Calculated properties

Calculations on palladium replacing nickel (next to 1 Ge, 6 Ni and 6 Si) in ordered NiGe0.25Si0.75 (space group R3, #146) (25% Pd doping) with PBEsol yield a lattice constant a of 6.457 Å, a unit-cell edge length c of 8.165 Å, a mean dopant-site bond length (CN = 13) of 2.665 Å and an atomic volume change ΔΩ/Ω0 of 6.453 %. Calculations on vanadium replacing tungsten in a sheet of ordered W0.5Mo0.5S2 (site fraction 1/6) with PBE yield a theoretical highest occupied to lowest unoccupied eigenvalue gap of 0.000 eV. With PBE, we obtain for the (100) face of ordered MgSn0.5Si0.5N2 (space group I-4, #82) (slab thickness = 4.7 Å) a surface formation energy of 1.54 J m-2. Calculations on a neutral selenium-on-tin antisite (next to 2 S and 4 Se) in Sn3TiS4Se4 (space group C2/m, #12) (24-atom supercell) with r2SCAN (remark: doubtful: the average over energy may be far from the value at the Fermi level itself, and can even change the other way) yield a density of states within about 0.4 eV of the Fermi energy of 0.116 states/eV per atom. With r²SCAN+D3(BJ), we obtain for MoW2NbS8 (space group P3m1, #156) a lattice constant a of 3.208 Å and a unit-cell edge length c of 24.57 Å. Calculations on SnZnMgO4 (space group Pmc21, #26) with r2SCAN yield a hole effective mass mh* harmonically averaged over directions of 3.944 m_e. With AM05, we obtain for PdPtSTe (space group Pmm2) (remark: doubtful: it includes the strain energy of another functional's geometry) a formation energy of -0.19 eV atom⁻¹. Calculations on a sheet of CdCl2 (space group R-3m) (5 layers) with PBE+D3(BJ) yield an electron effective mass m* of 0.38 m_e. With HSE06, we obtain for the (001) face of silicon (space group C2/m, #12) (H-capped slab of thickness 11.1 Å) an electron affinity of 3.60 eV. Calculations on InGa2Y3N6 (space group Cm, #8) with PBEsol yield a hole effective mass mh* harmonically averaged over directions of 0.683 m_e. Calculations on ordered Mg0.125Cd0.375Zn0.5O (space group R-3m, #166) with mBJ (remark: doubtful) yield a hole effective mass mh* harmonically averaged over directions of 0.890 m_e. Calculations on the (001) face of orthorhombic perovskite sodium magnesium fluoride (slab thickness = 8.0 Å) with PBEsol+D3(BJ) (remark: doubtful: it includes the strain energy of another functional's geometry) yield a surface formation energy of 0.92 J m-2.